Calculated properties

the reaction IrCl(CO)3* → IrCl(CO)2* + CO* on Si-terminated IrSi(011) (axes b < a < c) precovered with 7.6 Si per nm² (slab area 1.57 × 10⁻¹⁴ cm² per cell) was studied in RPBE//rev-vdW-DF2 (remark: only an estimate, as no saddle converged), where its apparent activation energy relative to the gas-phase reactant equals -0.95 eV and its ETS(covered) − ETS(clean), both relative to the gas phase equals 0.62 eV.

Within r2SCAN+rVV10//rev-vdW-DF2, the elementary step Mo((CH3)3CN)2Cl2* → Mo(CH3C(CH2)(CH3)N)((CH3)3CN)Cl2* + H* on an Zn-precovered (14.3 nm⁻²) Mo(110) slab (slab area 1.75 × 10⁻¹⁴ cm² per cell) (remark: the same calculation in rev-vdW-DF2 missed its lab check on clean surfaces' barriers) is found to have an apparent activation energy relative to the gas-phase reactant of -0.24 eV.

Within optB88-vdW//rev-vdW-DF2, the SiH3N(CH3)2* → SiH2N(CH3)2* + H* elementary reaction on Si-terminated MnP-type RhSi ((011) facet, axes b < a < c) with an F precoverage of 10.1 per nm² (slab area 1.58 × 10⁻¹⁴ cm² per cell) (remark: the same calculation in rev-vdW-DF2 missed its lab check on clean surfaces' barriers; the layer has a lower arrangement that the search missed; the surface itself rearranges; counts from the reactant's rearranged layer; may include a further rebuilding of the surface; any barrier to entering the layer is left out) is found to have an apparent activation energy relative to the gas-phase reactant of -0.85 eV.

the decomposition of surface-bound HCOOH to surface-bound CHOH and O on Ru(0001) with 5.9 coadsorbed Cl atoms per nm² (slab area 1.02 × 10⁻¹⁴ cm² per cell) was studied in rev-vdW-DF2 (remark: this method missed its lab check on clean surfaces' barriers; any barrier to entering the layer is left out), where its apparent activation energy relative to the gas-phase reactant equals 0.22 eV.